DFT results

formula; space group; system; method; remark; result
amorphous phase of In-Ga-Zn-O with 1:3:2 cation stoichiometry; -; Ga atom (bonded to 4 O at 1.81 to 1.92 Å), defect-free, quenched sample 8; r²SCAN with semicore states; "such values missed their lab check; a learned potential made the glass"; ⁷¹Ga C_Q 14.6 MHz
β-Ga2O3; C2/m, No. 12; Ca substituting for Ga paired with an O monovacancy, on the Ga site with 4 O neighbours at a mean 1.84 Å and the O site with 3 Ga neighbours at a mean 1.91 Å, net spin 2 μB at charge +3 and 1 μB at charge +2; hybrid DFT (HSE06); "the carrier changes its orbital on the way; from an extrapolated curve; such barriers missed their lab check, and real ones can be far lower"; "classical electron-capture energy barrier from the crossing of the configuration-coordinate curves, initial charge +3 1.13 eV; Marcus electron-capture barrier, q = +3 1.46 eV"
B1 N1; F-43m, No. 216; Sb substituting for B, neutral; r²SCAN + T-matrix; not checked against measurements; minimum resonant phonon-scattering frequency, sharp or broad, from the phase shifts δ(ω) 5.3 THz
gas-phase conversion of SiH2I2 to SiH2ISCH3 via protonolysis by CH3SH with release of HI; -; -; ωB97X-D3(BJ); -; "ΔS of reaction at 1 bar and 298 K -9.2 J/(mol K); zero-point vibrational energy contribution to the heat of reaction -5.4 kJ mol⁻¹"
baddeleyite (ZrO2); -; Nb substituting for Zr paired with an O interstitial, charge -1, atom: O with 1 Nb at 2.01 Å, 2 Zr at 2.18 to 2.25 Å and 5 O at 2.30 to 2.59 Å, part of the defect; PBEsol ΔSCF on r²SCAN geometries; such values missed their lab check; ΔEB(O 1s) relative to the perfect-crystal O site average -0.79 eV
Mo(110) (clean surface); -; Hf atom (bonded to 4 N) of intact adsorbed Hf(NEt2)4, coverage 0.65 per nm²; PBEsol ΔSCF on r²SCAN+rVV10 geometries; "its lab check passed, but had no case like this; its calibration, in a metal, may not carry over; less sure for a transition metal in a compound"; Hf 4f7/2 binding energy (referenced to the Fermi level, calibrated to one measured line) 15.28 eV
indium zinc oxide (amorphous, 1 In per 1 Zn); -; O atom (bonded to 2 In and 2 Zn at 1.96 to 2.23 Å), defect-free, quenched sample 7; LAK on r²SCAN geometries; "such values missed their lab check; a learned potential made the glass"; ¹⁷O quadrupolar coupling constant C_Q 4.46 MHz
2H-AlN; -; Li substituting for Al paired with O substituting for N, charge +1, spin 1, about Cs symmetry, nucleus: N with 4 Al at 1.88 to 1.90 Å, 2.93 Å from the atom with the most spin, mean of 2 alike; DD-PBE0 on HSE06 geometries; -; "isotropic ¹⁴N hfcc 1.26 MHz; dipolar hyperfine coupling T of ¹⁴N (A∥ = A_iso + 2T) 1.19 MHz; ¹⁴N quadrupole coupling constant e²qQ/h 0.19 MHz; site spin magnetisation (Voronoi-cell integration) 0.040 electrons"
diamond (C); -; Sn–vacancy pair, charge 0, spin 1, about D3d symmetry, nucleus: C with 3 C at 1.51 Å and 1 Sn at 2.09 Å, with the most spin, mean of 6 alike; DD-PBE0 on HSE06 geometries; -; "¹³C Fermi contact term a 37.2 MHz; b(¹³C) (where A∥ = a + 2b) 14.3 MHz; site spin magnetisation (Voronoi-cell integration) 0.240 electrons"
Fd-3m diamond doped to a level of 5.5×10²¹/cm³ by replacing 3.12% of its C with Ga; -; periodic array of neutral dopants, at the undoped r2SCAN lattice, no spin-orbit coupling; TASK on r²SCAN geometries; "not checked against measurements; its carriers are neither clearly free nor bound; the valence band edge is ill-defined"; "doping shift ΔEv of the lowest-energy component of the split VB edge -1.667 eV; VBM spectral weight (lowest split component) 26 %; ΔE on doping of the 2nd-lowest split VBM level 0.945 eV; share of the valence-band-edge spectral weight in the second-lowest split level 67 %"
Zn_Hf near the a-HfO2/a-InGa3Zn2O8 interface; -; 1.0 Å into the amorphous HfO2 from interface 1, at a site bonded to 5 O; DFT (r2SCAN); "one site in one model; a metastable level in HSE06; the glass itself may hold the carrier; not converged with the cell's size; the same calculation in HSE06 missed its lab check"; thermodynamic charge-state transition energy (-1/-2) measured from the valence band top of amorphous InGa3Zn2O8 0.70 eV
bare β-Si3N4(0001); -; Cl atom (bonded to Cl, and to Si of the surface) of intact adsorbed Cl2, coverage 0.67 per nm²; HSE06 ΔSCF on r²SCAN+rVV10 geometries; "not checked against measurements; the surface is metastable, as it has a lower form; at best metastable, as a reacted form is lower; less sure, as electrons probably drifted into a level that the hole pulls down"; Cl 2p3/2 BE shift (reference: Cl attached to Cl in Cl2 vapor) -1.05 eV
a Si vacancy near the interface of nitrided SiO2 on Si0.75Ge0.25(110) strained to Si; -; 2.7 Å into the Si0.75Ge0.25 from interface 1, at a site bonded to 2 Ge + 2 Si; HISS; "one site in one model; a nearby site is lower; a lower state of another sort isn't counted; the defect moves or rebonds away from this site; includes a wider rearrangement of the stack; its rebonding leaves an atom further out short of a bond; not converged with the cell's size; the same calculation in HSE06 missed its lab check"; (+1/0) charge transition level above the VBM of Si0.75Ge0.25 0.39 eV
reaction Ru(CH2CHCHCH2)(PhEt)* + O* → Ru(CH2CHCHCH)(PhEt)* + OH* on Ru(0001) precovered with 5.0 O per nm²; -; 1.59 nm² cell, PhEt: ethylbenzene; r²SCAN+rVV10//rev-vdW-DF2; "the same calculation in rev-vdW-DF2 missed its lab check on clean surfaces' barriers; a pose with a barely broken bond is lower; an adsorbed state may be short-lived"; barrier height from the separately adsorbed reactants 1.64 eV
the aqueous cleavage of the Si-N bond of Si(CH2SiH3)(OH)2-NHSiH3 (a cluster model of SiCN) by F⁻ with NH4⁺; -; 3 further explicit waters, etchant at 1 mol/L, its parts already together, associative path; ωB97M-V/SMD//B3LYP-D4; this method missed its lab check; "E_elec(RC) rel. to isolated reactants -54.1 kJ mol⁻¹; ΔE_elec of TS1 (Si-F formation) vs. separated reactants -25.5 kJ mol⁻¹; electronic energy of adduct IM1 with respect to the separated reactants -41.5 kJ mol⁻¹; ΔE(TS2, H transfer) relative to separated reactants -10.7 kJ mol⁻¹; ΔEel(separated reactants → adduct IM2) -48.2 kJ mol⁻¹; E_elec(TS3, H transfer) − ΣE_elec(isolated reactants) -31.9 kJ mol⁻¹"
the reaction Hf(cyclo[CCHCHCHCH])CpCl* → HfCpCl* + cyclo[CCHCHCHCH]* on Hf/N-terminated HfN(100); -; -; RPBE//rev-vdW-DF2; this method puts whole depositions too far uphill; ΔE of reaction with adsorbates at infinite separation 0.67 eV